Within HSE06, oxygen-vacancy–nitrogen complex near the interface of an amorphous Al2O3 film on amorphous SiO2 (1.2 Å into the a-Al2O3 from interface 1) (remark: one site in one model; shallow levels aren't counted; includes a wider rearrangement of the stack) is found to have a stable charge state at the VBM of amorphous Al2O3 of 2 e and a q(EF = E_CBM), a-Al2O3 of -1 e.